{"compound": "PbAl2Si2O8", "space_group": "P-3", "method": "r2SCAN", "formation energy per atom [eV per atom]": -2.90}
{"compound": "tetragonal intermetallic Rh3Al5", "space_group": "P4mm", "method": "PET-OMat-S (machine-learned potential)", "formation energy per atom [eV per atom]": -0.51}
{"compound": "orthorhombic Ta3CN2", "space_group": "Amm2", "method": "LAK", "remark": "doubtful: it includes the strain energy of another functional's geometry", "formation energy per atom [eV per atom]": -0.97}
{"compound": "YPd2Al", "space_group": "P63/mmc", "method": "HSE06", "remark": "doubtful: it includes the strain energy of another functional's geometry", "formation energy per atom [eV per atom]": -1.10}
{"compound": "rhombohedral ordered In0.8Al0.2N", "space_group": "R3m", "method": "r2SCAN+D3(BJ)", "formation energy per atom [eV per atom]": -0.35}
{"compound": "trigonal scandium nitride (Sc2N)", "space_group": "P-3m1", "method": "RPA@r2SCAN", "formation energy per atom [eV per atom]": -1.30}
{"compound": "tetragonal ordered Sc0.2In0.8N", "space_group": "I-4m2", "method": "MACE-MPA-0 (machine-learned potential)", "formation energy per atom [eV per atom]": -0.28}
{"compound": "cubic intermetallic NbAgCo4", "space_group": "F-43m", "method": "LDA", "remark": "doubtful", "formation energy per atom [eV per atom]": -0.07}
{"compound": "rhombohedral Se4O9", "space_group": "R-3", "method": "r2SCAN+D3(BJ)", "formation energy per atom [eV per atom]": -0.55}
{"compound": "tetragonal intermetallic BaSr2Ca2Mg", "space_group": "I-4m2", "method": "MACE-MPA-0 (machine-learned potential)", "formation energy per atom [eV per atom]": 0.00}
{"compound": "hexagonal magnesium cadmium zinc telluride (MgCdZnTe3)", "space_group": "P6_3mc", "method": "LDA", "formation energy per atom [eV per atom]": -0.50}
{"compound": "rhombohedral rubidium sodium lithium antimonide (RbNaLiSb)", "space_group": "R3m", "method": "LDA", "remark": "doubtful: it includes the strain energy of another functional's geometry", "formation energy per atom [eV per atom]": -0.47}
{"compound": "tetragonal intermetallic Zr3AuZn2", "space_group": "P4/mmm", "method": "OFR2", "remark": "doubtful: it includes the strain energy of another functional's geometry", "formation energy per atom [eV per atom]": -0.35}
{"compound": "tetragonal Li2AgAsS4", "space_group": "I-42m", "method": "r2SCAN", "formation energy per atom [eV per atom]": -0.71}
{"compound": "Ga2Al3As3Sb2", "space_group": "Imm2", "method": "MACE-MPA-0+D3(BJ) (machine-learned potential)", "formation energy per atom [eV per atom]": -0.24}
{"compound": "trigonal scandium indium yttrium nitride (Sc3In2YN6)", "space_group": "P-3m1", "method": "rev-vdW-DF2", "remark": "doubtful: it includes the strain energy of another functional's geometry", "formation energy per atom [eV per atom]": -1.29}